DFT results

CoSi (space group No. 198), V_Si–H complex, H coordinated by 3 Co
functional: DFT-r2SCAN
d_min(H-Co): 1.70 Å
distance from H to the nearest ideal Si lattice site (vacant): 1.05 Å